First-principles data

* Ba3SrMg2Si4O14 (space group Cm), +2% uniaxial strain along [010]: r2SCAN meta-GGA strain energy 2.249 meV/atom, uniaxial normal stress (compression negative) 2.607 GPa
* TlCu2InCl6 (space group R-3), -2.25% uniaxial strain along [11-20]: DFT (PBEsol) cell volume per atom 27 Å^3/atom
* In2GaTe2S (space group P4mm, No. 99): rev-vdW-DF2 E_f -0.2 eV atom⁻¹
* C12H16Cl4N2O6Pt (space group P-1), at 8 GPa: r2SCAN+D3(BJ) longest C bond length in the first coordination shell 1.467 Å, relative volume change -21.56 %
* Sr2Ca2AsBiO (space group I4mm, No. 107), (110) biaxial strain, ε∥ = +3%, ε⊥ = 0: PET-OMat-S+D3(BJ) (machine-learned potential) strain energy 16.22 meV/atom, half-trace of the in-plane stress tensor (compression negative) 3.063 GPa
* Sc3RuCo2Ga3 (space group P-62m, No. 189): DFT-LDA (remark: doubtful) magnetization M 0.0 μ_B/atom
* NiCu4 (space group I4/mmm, No. 139): r2SCAN meta-GGA density of states within about 0.2 eV of the Fermi energy 0.480 states/eV per atom
* NaFeAlH6 (space group P312, No. 149), biaxially strained by +0.75% in the (0001) plane: r2SCAN meta-GGA (remark: doubtful) directionally averaged hole effective mass (harmonic mean) 6.419 m_0
* SrCuO2 (space group Cmcm): DFT-LDA density of states within about 0.2 eV of the Fermi energy 0.171 states/eV per atom
* SrZn2YTe4 (space group P2/m): AM05 (remark: doubtful: it includes the strain energy of another functional's geometry) E_f -0.7 eV atom⁻¹
* K2BaSnI6 (space group R3, No. 146), 4 GPa: HSE06 hybrid DFT cell volume per atom 39 Å^3/atom
* Zn2Fe3Ge (space group R-3m), spins 120° order: DFT (PBEsol) avg. NN distance rNN 2.473 Å